Computed values

At the DFT-r2SCAN level, lacunar spinel AlV₄S₈ (space group F4̄3m) shows a crystal cohesive energy of 4.72 eV per atom.